Calculated properties

* α-MnMoO4 [C2/m], temperature: 300: Boltzmann equation in PET-OMat, on a structure that the potential relaxed and DFT didn't (remark: without scattering by spins) mean lattice thermal conductivity κL at room temperature (BTE, machine learning potential) 1.33 W/(m K), highest principal lattice thermal conductivity at room temperature from the Peierls–Boltzmann equation with a machine-learned force field 1.37 W/(m K), lattice contribution to the thermal conductivity at room temperature, minimized over direction (Boltzmann equation, ML interatomic potential) 1.28 W/(m K), MLIP-based Boltzmann-transport lattice thermal conductivity anisotropy (highest/lowest direction) at room temperature 1.07, directionally averaged lattice thermal conductivity κL of the isotopically pure crystal at room temperature from the phonon BTE with an ML potential 1.33 W/(m K), 300 K lattice thermal conductivity (LTC) along a from the Peierls–Boltzmann equation using a machine-learned potential 1.37 W/(m K)
* CsSrBr3 [Pnma]: HSE calculated minimum vertical gap between the valence and conduction bands 5.80 eV